Computed values

formula & space group & system & theory & result \\
\hline
TiMoSi & Ima2, orthorhombic & - & PET-MAD-S 1.6 (machine-learned potential) & bulk elastic modulus 167 GPa \\
HP1-silicon(IV) sulfide & P2$_1$/c, monoclinic & +2.4% strain applied along the [010] axis & HSE06+BSE & lowest direct exciton binding energy 0.762 eV; energy of the first bright exciton 4.021 eV; n at 589 nm including e–h interaction 2.315 \\